Computed values

Compound	Symmetry	Method	Remark	Volume [Å³/atom]
RbCo2Se2	I4/mmm	DFT-r2SCAN	doubtful: it relaxed to a cell whose proportions differ from the given one's by over 8%	22